First-principles data

PBEsol at r²SCAN's lattice predicts that Cl on O's site next to Si on Al's site in α-Al2O3 (R-3c) (charge 0, C1 symmetry) has an interatomic distance d_Si–O from the defect Si, averaged over 3 adjacent O atoms of 1.745 angstrom.